Simulation summary

Formula, Symmetry, Method, Shortest distance between two atoms [Å]
NiS4V2, C2/m, DFT (r2SCAN), 2.284